DFT results

[PBEsol+SOC + Landauer transport] the Σ3 (112)[1-10] symmetric tilt grain boundary in rock-salt HfN (remark: the same calculation in r2SCAN missed its lab check on pure metals' clean boundaries): RA = 2.13 fΩ m², mean electron reflectivity = 70.7 %, ballistic Landauer conductance per unit area = 0.3321 ×10¹⁵ S/m²
[r²SCAN + Landauer transport] the Al-terminated θ-CuAl2(110) / 7 atomic planes of Ti-terminated rock-salt TiN(111) / Al-terminated θ-CuAl2(110) junction, listed from the bottom up, matched at 7:19:7 surface cells, strained by up to 1.8%, each crystal's close-packed rows turned from the last one's by 10° then 10° (remark: this method missed its lab check on sharp joins of pure metals; an idealized interface; a lead's crystal is distorted beside the interface; may not be converged): RA = 4.50 fΩ m², ballistic Landauer conductance per unit area = 0.1782 ×10¹⁵ S/m²
[LDA + Landauer transport] bcc V/fcc Ir heterointerface with V(110) ∥ Ir(111) as the contact planes, stacking listed from the bottom, 15:14 coincidence supercell, up to 1.8% strain, close-packed rows aligned (remark: the same calculation in r2SCAN missed its lab check; an idealized interface; its magnetic state is unsure): RA = 0.683 fΩ m², mean reflection coefficient for electrons arriving from the bottom V layer = 60.9 %, electron reflection coefficient R (mean), top Ir side incidence = 54.9 %, ballistic Landauer conductance per unit area = 0.8470 ×10¹⁵ S/m²
[LAK + Landauer transport] hcp-Hf (21-31) twin GB (remark: the same calculation in r2SCAN missed its lab check; may depend on the cell's size): RA = 3.36 fΩ m², mean electron reflectivity = 63.1 %, ballistic Landauer conductance per unit area = 0.1879 ×10¹⁵ S/m²
[PBEsol + Landauer transport] the (32-54) twin boundary in WC-type TaN (remark: the same calculation in r2SCAN missed its lab check on pure metals' clean boundaries; sensitive to the cell, as the crystal has few channels; its magnetic state is unsure): RA = 31.9 fΩ m², mean electron reflectivity = 56.6 %, ballistic Landauer conductance per unit area = 0.01778 ×10¹⁵ S/m²